Simulation summary

Task: estimate the HSE06 hybrid DFT result for substitutional C on the N site neighboring substitutional O on the N site in wurtzite AlN (space group P63mc, hexagonal) (charge +1, spin 1/2, about C1 symmetry, nucleus: Al with 3 N at 1.86 to 1.89 Å and 1 C at 2.04 Å, 2.04 Å from the atom with the most spin) (remark: the isotropic part lacks core polarization).
Answer: ²⁷Al isotropic hyperfine coupling constant 49.9 MHz and axial part b of the aluminum-27 hyperfine interaction (A∥ = A_iso + 2b) 18.7 MHz